Simulation summary

Ni₂SiY [Pnma] by the RPA on formation and cohesion (on PBEsol's orbitals) => RPA-calculated E_form -0.69 eV/atom